First-principles data

orthorhombic BaSr₃O₄ [Cmmm], vacancy on the O sublattice (V_O), site multiplicity 4, Wyckoff letter h, frac. coords 0.26 0 0.5
functional: r2SCAN with HSE06 band edges
remark: further charges may be stable
unpaired electrons (charge +2): 0.00
unpaired electrons (charge +1): 1
unpaired electrons (charge 0): 0.00

brownmillerite-type Sr₂In₂O₅, Sr self-interstitial (Srᵢ)
functional: r2SCAN with HSE06 band edges
remark: further charges may be stable
unpaired electrons (charge +2): 0.00
unpaired electrons (charge +1): 1

trigonal Mg₂SiO₄ [P3̄m1], P-on-Si substitution (P_Si)
functional: r2SCAN with HSE06 band edges
unpaired electrons (charge +1): 0.00
unpaired electrons (charge 0): 1
unpaired electrons (charge -1): 0.00

Li2Pt(IO3)6 [P3], Mg on Li's site, site 1a at 0 0 0
functional: r2SCAN with HSE06 band edges
unpaired electrons (charge +1): 0.00
unpaired electrons (charge 0): 1
unpaired electrons (charge -1): 0.00

BaZnO2 [P3121], Ba vacancy
functional: r2SCAN with HSE06 band edges
remark: further charges may be stable
unpaired electrons (charge -1): 1
unpaired electrons (charge -2): 0.00

tetragonal MgAs₂ [I4₁22], S-on-As substitution (S_As)
functional: r2SCAN with HSE06 band edges
unpaired electrons (charge +1): 0.00
unpaired electrons (charge 0): 1
unpaired electrons (charge -1): 0.00

hexagonal perovskite Ba₅Ta₄O₁₅, K-on-Ba substitution (K_Ba), position 1a, x/a = 0, y/b = 0, z/c = 0
functional: r2SCAN with HSE06 band edges
remark: further charges may be stable
unpaired electrons (charge 0): 1
unpaired electrons (charge -1): 0.00

orthorhombic Ca₅Ga₂As₆ [Pbam], Se-on-As substitution (Se_As), site multiplicity 4, Wyckoff letter h, frac. coords 0.16 0.1 0.5
functional: r2SCAN with HSE06 band edges
unpaired electrons (charge +1): 0.00
unpaired electrons (charge 0): 1
unpaired electrons (charge -1): 0.00

orthorhombic BiCu₃S₃ [P2₁2₁2₁], Cr-on-Cu substitution (Cr_Cu), position 4a, x/a = 0.06, y/b = 0.17, z/c = 0.6
functional: r2SCAN with HSE06 band edges
unpaired electrons (charge +2): 3
unpaired electrons (charge +1): 4
unpaired electrons (charge 0): 5
unpaired electrons (charge -1): 4

orthorhombic K₂AgSb [Cmcm], Ni-on-Ag substitution (Ni_Ag)
functional: r2SCAN+rVV10 with HSE06 band edges
unpaired electrons (charge +1): 2
unpaired electrons (charge 0): 1
unpaired electrons (charge -1): 0.00

orthorhombic ZnSnP₁₄ [Pnma], Ge-on-P substitution (Ge_P), crystallographic site 8d, x/a = 0.02, y/b = 0.58, z/c = 0.85
functional: r2SCAN with HSE06 band edges
remark: further charges may be stable
unpaired electrons (charge 0): 1
unpaired electrons (charge -1): 0.00

HP2-SiS₂ [P2₁/c], Cl-on-S substitution (Cl_S), atomic position 4e: 0.41, 0.14, 0.58
functional: r2SCAN with HSE06 band edges
unpaired electrons (charge +1): 0.00
unpaired electrons (charge 0): 1
unpaired electrons (charge -1): 0.00

rhombohedral Y₆TeO₁₂ [R3̄], C-on-O substitution (C_O), 18f (0.04, 0.18, 0.89)
functional: r2SCAN with HSE06 band edges
unpaired electrons (charge +4): 0.00
unpaired electrons (charge +3): 1
unpaired electrons (charge +2): 0.00
unpaired electrons (charge +1): 1
unpaired electrons (charge 0): 0.00

tetragonal Ga₂SiS [I4̄2d], Sn-on-Ga substitution (Sn_Ga)
functional: r2SCAN with HSE06 band edges
unpaired electrons (charge +1): 0.00
unpaired electrons (charge 0): 1
unpaired electrons (charge -1): 0.00

α-La₂WO₆, Zr-on-La substitution (Zr_La), position 2a, x/a = 0, y/b = 0.04, z/c = 0
functional: r2SCAN with HSE06 band edges
remark: further charges may be stable
unpaired electrons (charge +1): 0.00
unpaired electrons (charge 0): 1

monoclinic Ca₂Ta₂O₇ [C2/m], Ca self-interstitial (Caᵢ)
functional: r2SCAN with HSE06 band edges
remark: further charges may be stable
unpaired electrons (charge +2): 0.00
unpaired electrons (charge +1): 1
unpaired electrons (charge 0): 0.00

Ba2CaC6O6N6 [R-3], O vacancy
functional: r2SCAN with HSE06 band edges
remark: further charges may be stable
unpaired electrons (charge +2): 0.00
unpaired electrons (charge +1): 1
unpaired electrons (charge 0): 0.00
unpaired electrons (charge -1): 1
unpaired electrons (charge -2): 0.00

Na3Cd2AsO6 [C2/m], Cd on Na's site, site 2a at 0 0 0
functional: r2SCAN with HSE06 band edges
remark: further charges may be stable
unpaired electrons (charge +1): 0.00
unpaired electrons (charge 0): 1

orthorhombic Ca₃MgO₄ [Cmmm], F-on-O substitution (F_O), crystallographic site 4i, (x, y, z) = (0, 0.26, 0)
functional: r2SCAN with HSE06 band edges
remark: further charges may be stable
unpaired electrons (charge +1): 0.00
unpaired electrons (charge 0): 1

rhombohedral ZnInGaO₄ [R3m], Cr-on-Ga substitution (Cr_Ga)
functional: r2SCAN with HSE06 band edges
unpaired electrons (charge +3): 0.00
unpaired electrons (charge +2): 1
unpaired electrons (charge +1): 2
unpaired electrons (charge 0): 3

rhombohedral Al₃O₃N [R3̄m], vacancy on the Al sublattice (V_Al), position 3a, x/a = 0, y/b = 0, z/c = 0
functional: r2SCAN with HSE06 band edges
remark: further charges may be stable
unpaired electrons (charge -2): 1
unpaired electrons (charge -3): 0.00

monoclinic Lu₂Ti₄O₁₁ [C2/c], O self-interstitial (Oᵢ)
functional: r2SCAN with HSE06 band edges
remark: further charges may be stable
unpaired electrons (charge +4): 0.00
unpaired electrons (charge +1): 1
unpaired electrons (charge 0): 0.00
unpaired electrons (charge -2): 0.00

CaCrO4 [I41/amd], Cr vacancy
functional: r2SCAN with HSE06 band edges
unpaired electrons (charge +2): 0.00
unpaired electrons (charge +1): 1
unpaired electrons (charge 0): 0.00

cubic Al₄Sb₃As [P4̄3m], Sb antisite on the Al site (Sb_Al)
functional: r2SCAN+rVV10 with HSE06 band edges
remark: further charges may be stable
unpaired electrons (charge +2): 0.00
unpaired electrons (charge +1): 1
unpaired electrons (charge 0): 0.00